Simulation summary

the reaction HfH(NH)Cl* → Hf(NH)Cl* + H* on Hf/N-terminated HfN(100) by RPBE//rev-vdW-DF2 (remark: this method puts whole depositions too far uphill) -> ΔE of reaction with adsorbates at infinite separation 0.37 eV
an extra Pd atom in amorphous Ta50C25N25, relaxed from the largest voids, mean over sites by r2SCAN (remark: not checked against measurements; a learned potential made the glass; the glass settled further at some sites) -> solution energy relative to bulk Pd 0.45 eV
HfZrO₄ (HZO) in Pc, W_Hf, polar orthorhombic phase, Hf and Zr in alternate (001) planes, charge -2, spin 1, about C1 symmetry, nucleus: Zr with 7 O at 2.04 to 2.27 Å, 3.42 Å from the atom with the most spin by r2SCAN on HSE06 geometries (remark: this charge is never the stable one) -> site spin magnetisation (Voronoi-cell integration) 0.012 electrons
amorphous In-Zn oxide (In:Zn = 2:1), In atom (bonded to 6 O at 2.12 to 2.35 Å), defect-free, quenched sample 5 by LAK on r2SCAN geometries (remark: such values missed their lab check, which had only other elements; a learned potential made the glass) -> C_Q(¹¹⁵In) 131 MHz
Pt (platinum) in Fm3̄m, He at a vacancy trap site, He coordinated by 12 Pt by PBEsol on rescaled r2SCAN geometries (remark: not checked against measurements; run without spin, though r2SCAN would give the crystal moments) -> binding energy Eb between the vacancy and the He interstitial (zero-point vibrations omitted, positive if binding is favourable) 3.89 eV, zero-point-corrected vacancy binding energy E_bind of interstitial He (ZPE from r2SCAN, positive when binding is favorable) 3.91 eV
zinc-blende cadmium telluride in F4̄3m, P_Te-P_Te pair, charge +2, C1 symmetry, local vibrational mode: the 2nd highest of 7 found about its light atoms, mainly a stretch of Cd-P by RPBE at r2SCAN's lattice -> harmonic frequency calculated in the 64-atom host supercell with one k-point 323 cm⁻¹
amorphous mixed oxide of indium, gallium and zinc in the atomic proportions 2:1:2, Zn atom (bonded to 4 O; 2.38 Å from the defect) at two interstitial H from a split H2 (charge 0; as one H on metal and a hydroxyl; the metals nearest to either H are In at 1.9 Å, Zn at 2.4 Å, Zn at 2.4 Å, Zn at 2.5 Å and Zn at 2.5 Å) by HSE06 on r2SCAN geometries (remark: such values missed their lab check; a learned potential made the glass) -> C_Q(⁶⁷Zn) 30.7 MHz
a-GaZnO (Ga:Zn = 5:1), O atom (bonded to 3 Ga; 2.89 Å from the defect) at an O vacancy (charge 0; the missing O was bonded to 3 Ga; nearest metals Ga at 1.5 Å, Ga at 1.6 Å, Ga at 2.1 Å, Ga at 3.6 Å and Ga at 3.7 Å) by r2SCAN (remark: such values missed their lab check; a learned potential made the glass) -> ¹⁷O quadrupole coupling C_Q (eQV_zz/h) 5.07 MHz, electric field gradient asymmetry parameter 0.59